Computed values

| Crystal | Case | Method | Remark | Result |
|---|---|---|---|---|
| Zr(NEtMe)4 adsorbed on bare Al(111) | coverage 0.69 per nm², intact | r2SCAN+rVV10 | - | change in surface work function due to the adsorbate -1.23 eV |
| SiH2I2 adsorbed on bare Ti(0001) | coverage 0.84 per nm², reacted: split into SiH (on Ti), H (on Ti) and 2 × I (on Ti), 1 Si-H and 2 I-Si bonds opened | r2SCAN+rVV10 | the slab's magnetism is unchecked; the slab's magnetism is probably much exaggerated | change in surface work function due to the adsorbate 0.10 eV; unsigned net spin moment of the adsorbate by Hirshfeld population analysis 0.31 Bohr magnetons |
| Al(iPr-amd)(CH3) adsorbed on Al-terminated Ni2Al3(10-11) | iPr-amd: N,N'-diisopropylacetamidinate | rev-vdW-DF2 | - | change in work function due to adsorption of one adsorbate per 1.93 nm² -0.44 eV; maximum harmonic vibrational wavenumber of the adsorbate 3057 1/cm |